DFT results

| compound | space group | theory | volume [Å³/atom] |
|---|---|---|---|
| CaNiCo₂O₆ | P3̄1m | r2SCAN+rVV10 | 11.1 |
| Th₂SCl₂ | R3̄m | r2SCAN+rVV10 | 26.1 |